Calculated properties

formula, symmetry, system, experiment, functional, calculated minimum direct energy gap [eV]
Cd₃F₂Br₄, I4/mmm, +1.6% (001) biaxial strain, -, HSE06@PBE, 2.886
CsBr, Pm-3m, at the lattice parameters of TlBr, "unstrained CsBr (CsCl type, Pm-3m): band gap = 7.3 eV (mostly low-temperature values)", DFT-PBEsol, 4.141